Computed values

DFT (r2SCAN) run on L12 Au₃Pd [#221] finished: states at Fermi level with spin-orbit coupling = 0.32 per eV per atom
DFT (r2SCAN) run on Pt₂NiNb [#59] finished: states at Fermi level with spin-orbit coupling = 0.50 per eV per atom, cohesive energy with spin-orbit coupling = 5.94 eV/atom